## Pd8As2P (C2/m), (100) surface, 13.5 Å film
optB88-vdW results
remark: doubtful: it includes the strain energy of another functional's geometry
surface energy: 1.17 J/m²

## CrRh5 (P-62m), (10-10) surface, 16.0 Å film
MACE-MPA-0 (machine-learned potential) results
surface energy: 2.62 J/m²

## Ni3In2(10-10) surface (P6_3/mmc), 9.0 Å slab
r²SCAN results
surface energy: 1.35 J/m²

## galena (lead monosulfide) (Fm-3m), (110) surface, 10.4 Å slab
LDA results
remark: doubtful: it includes the strain energy of another functional's geometry
surface energy: 0.64 J/m²

## CdZrF6 (Fm-3m), (001) surface, 8.4 Å film
GAM results
remark: doubtful: it includes the strain energy of another functional's geometry
surface energy: 0.25 J/m²

## Ir2Si(010) surface (Pnma), 4.0 Å slab
PET-MAD-S 1.6 (machine-learned potential) results
surface energy: 2.30 J/m²

## PtNi3(010) surface (C2/m), 7.8 Å slab
mBEEF results
remark: doubtful: it includes the strain energy of another functional's geometry
surface energy: 2.24 J/m²

## FeNi2 (I4/mmm), (110) surface, 7.0 Å film
PBEsol results
surface energy: 2.72 J/m²

## Ca3Cu4Si2 (C2/m), (010) surface, 6.0 Å film
AM05 results
remark: doubtful: it includes the strain energy of another functional's geometry
surface energy: 1.33 J/m²

## Hf2Fe3Sn(10-10) surface (P6_3/mmc), 8.8 Å slab
PET-OMat-S (machine-learned potential) results
surface energy: 2.24 J/m²

## beta-platinic oxide(110) surface, 9.5 Å slab
SevenNet-l3i5 (machine-learned potential) results
surface energy: 1.04 J/m²

## Na2TiTeO6(11-20) surface (R-3), 10.8 Å slab
MACE-MPA-0 (machine-learned potential) results
surface energy: 0.87 J/m²

## U2Ni2Sn(100) surface (P4/mbm), 10.0 Å slab
r²SCAN results
remark: doubtful: the cell isn't fully relaxed
surface energy: 1.43 J/m²

## strontium trisulfide(010) surface (Aea2), 16.1 Å slab
r²SCAN results
surface energy: 0.32 J/m²

## K2CdSiTe4(100) surface (I-42m), 8.5 Å slab
PET-OMAD-S (machine-learned potential) results
surface energy: 0.17 J/m²

## Rb2In2As2O (C2/m), (010) surface, 8.6 Å film
HSE06 results
surface energy: 0.50 J/m²